low-density non-crystalline InGaZnO₄ (mass density 5.53 g/cm³), In atom (bonded to 5 O; 3.81 Å from the defect) at an O vacancy holding one H (charge +1; as H on metal; the missing O was bonded to 3 Ga and 1 Zn; nearest metals Ga at 2.1 Å, Zn at 2.2 Å, Ga at 2.4 Å, Ga at 2.5 Å and Ga at 3.1 Å); LAK on r²SCAN geometries (remark: such values missed their lab check, which had only other elements; a learned potential made the glass; the structure isn't a minimum in HSE06); C_Q(¹¹⁵In) 116 MHz
In-Ga-Zn oxide (amorphous, 4:2:3 metal atomic ratio), In atom (neighbours O at 2.18, 2.18, 2.19, 2.19 and 2.20 Å; H at 1.89 Å; nearest metal Ga at 2.97 Å; 1.89 Å from the defect) at an O vacancy holding two H (charge 0; as two H on metals; the missing O was bonded to 3 In; nearest metals In at 1.9 Å, In at 2.2 Å, In at 2.3 Å, Zn at 2.9 Å and Zn at 3.2 Å); HSE06 on r²SCAN geometries (remark: such values missed their lab check, which had only other elements; a learned potential made the glass; the sign means little, as η is near 1); C_Q(¹¹⁵In) 77 MHz; η (EFG) 0.95